Calculated properties

r²SCAN with spin–orbit coupling run on Rb(H2SeO3)(HSeO3) [P212121] finished: valence-band spin splitting Δv = 0.00 meV, CB spin splitting = 7 meV, conduction band spin splitting parameter αc = 0.06 eV Å
DFT (r2SCAN) run on Sc2TiNiCu2Al3 [Amm2] (remark: metallic, and in good metals electrons carry most of the heat) finished: B/G ratio = 2.20, speed of longitudinal sound waves = 6.28 km/s, S-wave velocity VS = 3.34 km/s, Debye-averaged speed of sound = 3.73 km/s, θ_Debye = 445 K, minimum lattice thermal conductivity κ_min = 1.2 W/(m·K)
DFT (r2SCAN) run on La2NbRh3As4 [P-4m2] finished: shortest Rh–As distance = 2.46 Å, shortest Nb–As distance = 2.60 Å, shortest La–As distance = 3.21 Å
r²SCAN with spin–orbit coupling run on NaScNb(PO4)3 [R3c] finished: valence-band spin splitting Δv = 0.00 meV, CB spin splitting = 2 meV
DFT (r2SCAN) run on NbZn3Ga3 [R-3m] finished: Bader partial charge averaged over Nb sites = 0.73 e, Bader partial charge averaged over Zn sites = -0.07 e, Bader partial charge averaged over Ga sites = -0.17 e
r²SCAN+U run on La2ZnNiO6 [C2/m] finished: volume = 11.5 Å3/atom
DFT (r2SCAN) run on ScHfAu6 [C2/m] finished: Drude plasma energy ħΩ_p = 4.87 eV, vF,rms = 6.45 ×10⁵ m/s, interconnect figure of merit ρλ = 14.2 ×10⁻¹⁶ Ω m², smallest principal plasma frequency = 4.06 eV, maximum plasma frequency = 5.54 eV, best-axis ρλ = 11.4 ×10⁻¹⁶ Ω m²
r²SCAN shifted to the HSE06 gap run on Na2H2Te [C2/c] finished: refractive index extrapolated to infinite wavelength = 2.03, high-frequency relative permittivity = 4.12, refractive index at 589 nm = 2.15, long-wavelength refractive-index anisotropy = 0.061, optical anisotropy Δn (589 nm) = 0.077, νd = 12
r²SCAN+rVV10 run on GeSCl2 [Pnna] finished: electron density-of-states effective mass = 0.67 m_e, Nc at 300 K = 1.4e+19 per cm³, energy of the next conduction band above the lowest one = 0.00 eV, mh = 4.0 m_e, hole density-of-states effective mass = 5.3 m_e, effective valence band density of states (300 K) = 3.1e+20 per cm³
hybrid DFT (HSE06) run on methylammonium hexafluorosilicate [Pnnm] finished: computed band-gap energy = 9.29 eV
DFT (r2SCAN) run on Y4Ga5Si2 [P2/m] finished: L* value = 76, a* value = 2, colour coordinate b* = -1, C*ab = 2
DFT (r2SCAN) run on Au3ZnGa2 [Pmmn] finished: 450 nm reflectance = 69 %, 550 nm reflectance = 71 %, 633 nm reflectance = 68 %, 650 nm reflectance = 68 %